DFT results

Crystal	Symmetry	Functional	Bulk modulus B_0 [GPa]
CaPtZn2	P4/mmm	HSE06	71
monoclinic MnCuP4	P2/m, #10	HSE06	152
trigonal SrCaAu2Ga2	P-3m1, #164	SevenNet-0 (machine-learned potential)	47
tetragonal KLiS	P4/nmm, #129	PET-OMAD-S (machine-learned potential)	29
Cs2CaCdSb2	P-4m2	N12	16
trigonal Ti2CuAl9	P-3m1, #164	PET-OMat-S (machine-learned potential)	98
trigonal CuGeBi	P3m1, #156	PBEsol	56
tetragonal RbAuS2	P4/mbm, #127	PBEsol	26